Computed values

At the r2SCAN+U level, MgMo2O2(PO4)2 (P-1) (temperature: 600 K) shows a frequency below which heat is carried (50%) of 89 cm-1 and a frequency below which heat is carried (90%) of 309 cm-1.